First-principles data

* monoclinic HfO2 (P21/c), Ti on Hf's site next to interstitial O, charge 0, on the O site with 3 Hf at 2.04 to 2.14 Å: r2SCAN Bader atomic charge at a single O site (distance to defect centre: 3.5 Å) -1.35 e, Bader atomic charge at a single O site (distance to defect centre: 3.8 Å) -1.28 e, Bader atomic charge at a single Hf site (distance to defect centre: 4.0 Å) 2.65 e, Bader atomic charge at a single Hf site (distance to defect centre: 4.1 Å) 2.65 e
* Al2Cu (I4/mcm), vacancy-mediated migration of Ga, substituting for Al, as a complex with a vacant Al site: r2SCAN (remark: not checked against measurements) vacancy–solute binding energy, positive for attraction 0.08 eV
* wet-chemical oxidation of the Ge-H bond in a Ge(SiH3)2(OH)-H cluster representing SiGe by aqueous HO2⁻, +3 explicit H2O, 1 M etchant, 1-step oxidation, alternative to the lowest route found: PBE0-D3(BJ)/SMD//B3LYP-D4 (remark: this method missed its lab check; ωB97M-V's barriers for Ge and SiGe are far above those from measured etch rates) Δ‡G at 25 °C (greatest increase from the reactants or any preceding local minimum) 99.9 kJ/mol
* substitutional As atom in the top layer of Ir(100), relaxed As position: off-site: BEEF-vdW on rescaled rev-vdW-DF2 geometries (remark: the same calculation in rev-vdW-DF2 missed its lab check on pure metals; the real surface reconstructs, unlike this one) substitution energy of As for Ir (As referenced to gas-phase AsH3 minus 3/2 H2, Ir to solid Ir) -2.24 eV, energy of the impurity at this site relative to the same kind of site 3.8 Å deep (negative means more stable here) -3.00 eV
* breakdown of CH2C(C)O already adsorbed on platinum (111) into CH2CO* and adsorbed C: harmonic transition-state theory on RPBE//rev-vdW-DF2 log10 of the forward rate constant in s⁻¹ at 200 °C 4.5, log10 of the forward rate constant in s⁻¹ at 300 °C 6.0, log10 of the forward rate constant in s⁻¹ at 400 °C 7.1, log10 of the backward rate constant in site⁻¹ s⁻¹ at 300 °C and unit coverages 3.7
* polar orthorhombic ZrO2 (space group 29) with cation-site Be at 3.12% and compensating O vacancies on 1.56% of the O sublattice, (001) film, +2% biaxial strain, Zr31BeO63 SQS cell, single domain, axis 1 = long axis, axis 3 ∥ P (fluorite reference): r2SCAN+rVV10 (remark: not checked against measurements) elastic stiffness coefficient c44 (Voigt notation) 74 GPa, elastic stiffness coefficient c55 (Voigt notation) 39 GPa, elastic stiffness coefficient c66 (Voigt notation) 88 GPa
* gas-phase reaction ReO3(OMe) → ReO3 + OMe: r2SCAN-D4//PBE0-D3(BJ) (remark: not checked against measurements) enthalpy of bond dissociation at 298 K 399.3 kJ/mol
* an adlayer of CH on Si-terminated NiSi2(111), 1.15 nm² cell: rev-vdW-DF2 (remark: the surface itself rearranges; may be far too high, as forms that rebuild the surface were set aside) Φ at 7.8 adsorbates per nm² 4.13 eV, average net Bader charge on each adsorbate at 7.8 nm^-2 -1.56 e
* gaseous AsPhCl2, name: dichloro(phenyl)arsine: ωB97X-D3(BJ) Hirshfeld charge on As 0.31 e, Hirshfeld charge on the phenyl ligand -0.01 e, Hirshfeld atomic charge of each Cl -0.15 e
* c-Si, substitutional Re impurity (ReSi), charge +1, spin 1, about Td symmetry, nucleus: Si with 4 Si at 2.35 to 2.37 Å, 3.88 Å from the atom with the most spin, mean of 12 alike: r2SCAN on HSE06 geometries net unpaired spin inside the atomic Voronoi polyhedron 0.027 electrons
* amorphous InGaZnO4 (a-InGaZnO4), O atom (bonded to 2 In and 1 Ga at 1.82 to 2.19 Å), quenched sample no. 8, free of defects: r2SCAN with semicore states (remark: such values missed their lab check; a learned potential made the glass) ¹⁷O QCC (C_Q) 4.86 MHz
* TiN(001)/m-ZrO2(010)/TiN(001) (+5.5 O/nm²), O atom (bonded to 4 Zr at 2.13 to 2.34 Å; 4.5 Å into the monoclinic ZrO2(010) from the electrode's outer plane) in a stack: PBEsol ΔSCF on r2SCAN geometries (remark: atoms' shifts narrowly missed their lab check; one small model of the interface; the oxide's binding energies are probably too high) O 1s core-electron binding energy (CEBE) from the Fermi level, with one-line calibration to experiment 530.91 eV
* model SiOCH: methylated a-SiO2, 2.8 Si-CH3 nm⁻², 1.4 OH nm⁻², reaction [C4H7O2]* + Ru(EtCp)2 → EtCp* + [C4H7O2]Ru(EtCp) (Ru(EtCp)2 = bis(ethylcyclopentadienyl)ruthenium) at a full inhibitor layer of butanoic acid (bound by nPrCOOH + OH* → C4H7O2* + H2O; 0.7 per nm²), 1.45 nm² periodic slab model: optB88-vdW//r2SCAN+rVV10 (remark: not checked against measurements; a higher saddle may lie on the way; from a constrained structure, not a true saddle; one patch of a glass that a learned potential made; the slab may have a lower form) transition-state energy relative to the separated reactants 1.99 eV, surface reaction barrier starting from the adsorbed state 2.90 eV
* 7.6×10²⁰ cm⁻³ As-doped SiC (polytype 3C, F-43m, C-site dopant fraction 1.56%), neutral dopants in a periodic supercell, undoped r2SCAN lattice parameters: r2SCAN (remark: the same calculation in HSE06 missed its lab check) optical effective mass change with SOC relative to the value without SOC (undoped host, rigid bands, equal electron count) 0.0 %
* amorphous InGaO_x (In/Ga = 1/1), O atom (bonded to 3 In; 2.88 Å from the defect) at an O vacancy (charge 0; the missing O was bonded to 4 In; nearest metals In at 1.7 Å, In at 2.1 Å, In at 2.5 Å, In at 2.6 Å and Ga at 3.8 Å): r2SCAN (remark: such values missed their lab check; a learned potential made the glass; includes a lasting rearrangement of the glass) ¹⁷O QCC (C_Q) 4.08 MHz, electric field gradient asymmetry parameter 0.22
* Cu on Ti's site in amorphous TiB2, mean over sites: PBEsol on r2SCAN geometries (remark: not checked against measurements; a learned potential made the glass) E_sub (vs. bulk Cu and bulk Ti) 2.50 eV
* alpha-Al2O3, complex of C substituting for O and interstitial H (C_{O}–H_{i}), q = 0, point group C1: RPBE at r2SCAN's lattice H-C bond distance at the defect site 1.092 Å
* polar orthorhombic (Pca21) HfO2 with Ti on 12.5% of the cation sites, (111) film at -2% biaxial strain, one quasi-random Hf28Ti4O64 cell: r2SCAN (remark: not checked against measurements) a 5.181 Å, b-axis length 4.954 Å, lattice parameter c 4.999 Å
* 3-atom Rh cluster on TiN(111), with a full layer of O in the places of the next N, and H on one O in three: r2SCAN+rVV10 (remark: an idealized termination; this method missed its lab check; reactions weren't searched for, so a lower one may exist) energy of the surface-bond-breaking configuration relative to the lowest-energy intact configuration -2.23 eV
* Cu2O(100) surface bearing 5.6 bridging OH groups per nm², representing the native oxide of copper, reaction Ru(EtCp)2 → C14H17Ru* + H* (by C-H scission, and then H2O leaves to the gas, taking the surface's OH with it; Ru(EtCp)2 = bis(ethylcyclopentadienyl)ruthenium), supercell area 1.43 nm², p_gas = 10 Pa: transition-state theory on r2SCAN+rVV10 (remark: not checked against measurements) Arrhenius-form activation energy for release of the gaseous product from the surface at 250 °C 0.47 eV, log₁₀ of the Arrhenius prefactor for desorption of the gaseous reaction product, in s⁻¹, at 250 °C 16.5, log10 of the desorption rate constant of the gaseous product in s⁻¹ at 250 °C 11.9
* rock salt MgO, Cd substituting for Mg (CdMg), ground-state structure at each charge state q: HSE06 (remark: not checked against measurements) transition level ε(+/0) measured from the VBM 0.30 eV, dε(+1/0)/dP, referenced to the VBM 3 meV/GPa, ∂(E_CBM − ε(+1/0))/∂P 62 meV/GPa
* Al3Ru2 (I4/mmm), Al vacancy defect (VAl), Wyckoff site with 4 equivalent positions per conventional cell, point symmetry 4mm: RPBE + dilute-defect thermodynamics (remark: the same calculation in r2SCAN missed its lab check on diffusion in compounds; uses lower magnetic states in which it wasn't relaxed) Arrhenius formation energy at 300 °C at exact stoichiometry 2.01 eV, E_f^eff (300 °C, 0.2 at.% excess Al) 2.72 eV, E_f^eff (300 °C, 0.2 at.% excess Ru) 1.30 eV
* α-Ga2O3, Au substituting for Ga (AuGa): r2SCAN with HSE06 band edges highest stable defect charge state 2 e, q_min (lowest stable charge state) -2 e
* B4Ta3 (Immm): optB88-vdW//rev-vdW-DF2 (remark: not checked against measurements) Gibbs formation energy at 200 °C, harmonic phonons -0.711 eV atom⁻¹, Gibbs formation energy at 300 °C, harmonic phonons -0.708 eV atom⁻¹, Gibbs formation energy at 400 °C, harmonic phonons -0.705 eV atom⁻¹
* short-circuited metal-ferroelectric-metal capacitor of P4mm BaTiO3(001) with SrO-terminated SrRuO3(001) as the metal, 9 cation planes thick, ending in TiO2, cubic perovskite SrRuO3 strained to fit the film, abrupt single-domain model, polarity named as it started: r2SCAN+rVV10 (remark: not checked against measurements; the film is so thin that its interfaces distort its middle; the film lost most of its polarization as it relaxed) zero-field P_⊥ of the film-center structure 2.4 μC cm⁻², electric displacement D at the film center 2.1 μC cm⁻², mid-film ε_⊥ (vs. bulk clamped to the film's in-plane lattice) -1.5 %
* elementary step AlHCl* + * → AlH* + Cl* on Ru(0001): optB88-vdW//rev-vdW-DF2 (remark: this method puts whole depositions too far uphill) reaction energy for separately adsorbed reactants and products 0.31 eV
* TiAl3 (I4/mmm), F trapped at a vacancy of Ti, F next to 3 Al: r2SCAN Bader charge on F -1.04 e, fluorine atomic volume V from Bader partitioning 11.8 Å^3
* SiH2OCH(CH3)2* decomposition to SiHOCH(CH3)2* + H* on the Si termination of C49-TiSi2(021) in the a < c < b cell setting: harmonic transition-state theory on rev-vdW-DF2 (remark: this method missed its lab check on barriers) log10 of the forward rate constant in s⁻¹ at 200 °C 8.3, log10 of the forward rate constant in s⁻¹ at 300 °C 9.1, log10 of the forward rate constant in s⁻¹ at 400 °C 9.7
* polar orthorhombic (Pca21) ZrO2 with Ti on 6.25% of the cation sites, (111) film at 0% biaxial strain, one quasi-random Zr30Ti2O64 cell: r2SCAN+rVV10 density 5.958 g/cm³, effective frequency of the polar phonons 294 1/cm
* the gas-phase ion-pair formation e⁻ + CF3OCF=CF2 → CF2CFO⁻ + CF3⁺ + e⁻, parent molecule: perfluoro(methyl vinyl ether): CCSD(T)//ωB97X-D3(BJ) (remark: not checked against measurements) reaction threshold energy from thermochemistry at 0 K 9.39 eV
* Rh (Fm-3m), vacancy-mediated migration of Hf, substituting for Rh, as a complex with a vacant Rh site: r2SCAN (remark: this method missed its lab check on differences between solutes) diffusion activation energy at the equilibrium vacancy concentration 3.56 eV, activation energy of diffusion at a fixed vacancy concentration 1.71 eV
* hexagonal GaN, complex of Zn substituting for Ga and interstitial H (Zn_{Ga}–H_{i}), charge 0, atom: N with 3 Ga at 1.91 to 1.95 Å and 1 Zn at 1.94 Å, 1.9 Å from the defect: r2SCAN ΔSCF (remark: such values missed their lab check) N 1s core-level shift relative to the perfect crystal -0.27 eV, initial-state contribution to the N 1s core-level shift relative to the perfect crystal -0.27 eV, final-state contribution to the N 1s core-level shift relative to the perfect crystal 0.00 eV